Computed values

crystal	case	theory	remark	average bulk-based EA of the two surfaces [eV]
freestanding ZrO2 membrane with (111) faces and 8 cation layers, derived from the monoclinic P21/c polymorph	in-plane lattice relaxed, with areas as cut, bare	r2SCAN+rVV10	not checked against measurements; the k-mesh can miss a band edge	3.08
a free-standing (-111) film of 3 cation layers cut from monoclinic (P21/c) HfO2	with 4 × (O replaced by 2 F) on each face per 44 Å² cell	r2SCAN+rVV10	not checked against measurements; the k-mesh can miss a band edge	5.31
unsupported 8-cation-layer Hf0.5Zr0.5O2 (112) slab cleaved from the tetragonal P42/nmc phase	indexed on a 3.6 × 3.6 × 5.2 Å cell, Hf and Zr in alternate planes, with 3 H2O taken up on each face per 37 Å² cell	one-shot HSE06 on r2SCAN+rVV10 orbitals and geometries	not checked against measurements; it may have no barrier to the lower form; some molecules are loosely bound and turn easily; sensitive to the arrangement of H; only metastable; the k-mesh can miss a band edge	1.86
isolated TiO2(112) slab of 3 cation layers cleaved from bulk anatase (I41/amd)	bare	r2SCAN+rVV10	not checked against measurements; the k-mesh can miss a band edge	5.65